According to r²SCAN+rVV10, the reaction Ru(dmbd)(CO)3 → Ru(dmbd)(CO)2* + CO (Ru(dmbd)(CO)3 = tricarbonyl(2,3-dimethylbutadiene)ruthenium) at a full inhibitor layer of acetic acid (bound by AcOH + OH* → C2H3O2* + H2O; 0.7 per nm²) on methylated amorphous SiO2 (a model of SiOCH), with 2.8 Si-CH3 and 1.4 OH per nm² (1.45 nm² cell) (remark: an unconfirmed saddle; one patch of a glass that a learned potential made; the slab may have a lower form) has a Bader charge of the reacting O atom at the transition state of -1.67 e, a Bader charge of the reacting Ru atom at the transition state of 0.85 e and a Bader charge of the reacting C atom at the transition state of 1.13 e.